Calculated properties

1. bare TiN(100), surface Ti atom (bonded to 5 N, and to F of the adsorbate; 0.1 Å below the adsorbate-free surface's top heavy atom; one of 2 alike) beside reacted octafluorocyclobutane (split into C4F6 (on Ti) and 2 × F (on Ti)), coverage 0.86 per nm²: RPBE ΔSCF on r²SCAN+rVV10 geometries (remark: its lab check passed, but had no case like this; other products may be lower) core-level Ti 2p3/2 binding-energy shift (relative to the substrate's own line) 0.10 eV